| Formula | Symmetry | System | Theory | Remark | Result |
|---|---|---|---|---|---|
| Sr2Al2Si2P3N3 | P1 | - | r2SCANh | - | theoretical energy gap 2.53 eV |
| MgCuZnCdSe4 | I-4 | pressurized to 6 GPa | DFT-HSE06 | doubtful: it relaxed to a cell whose proportions differ from the given one's by over 8% | V/N 22.5 Å3/atom |
| MgHg2ZnSe4 | R3m | uniaxial strain ∥ [0001]: +0.8% | DFT-PBEsol | - | lowest zone-centre optic mode frequency (negative when imaginary) 20.09 1/cm |
| Ba2ZrFeO6 | Fm-3m | - | BEEF-vdW | without LO-TO splitting | highest Γ-point phonon frequency 679 1/cm |
| LaLuAg2Cu2Zn6 | Imm2 | - | DFT-PBEsol | - | near-Fermi-level density of states (DOS, window half-width ≈ 0.4 eV) 0.462 states/eV per atom; polycrystalline shear modulus in the Voigt-Reuss-Hill approximation 41.10 GPa; Young's modulus (Voigt–Reuss–Hill average) 108.3 GPa; highest Gamma-point phonon wavenumber of the calculated cell 242.3 1/cm; ΔH_mix relative to LaAgCuZn3 (P-6m2) and LuAgCuZn3 (P-6m2) 7.173 meV per atom; Hill-averaged Poisson ratio 0.317 |
| Ba2Se5S | C2 | - | DFT-HSE06 | doubtful: it includes the strain energy of another functional's geometry | ΔH_mix relative to BaS3 (Aea2) and BaSe3 (Aea2) 22.51 meV per atom |
| Zr2WV3 | R-3m | - | DFT-r2SCAN | doubtful | basal-plane resistivity due to electron-phonon scattering at 300 K 95.47 uOhm cm; c-axis ρe-ph at 300 K 80.79 uOhm cm; λe-ph 0.960; electron mean free path at 300 K 1.151 nm |
| Cu2CdSnSeTe3 | Cm | uniaxial strain ∥ [010]: +3% | DFT-r2SCAN | without LO-TO splitting | highest Γ-point phonon frequency 202 1/cm |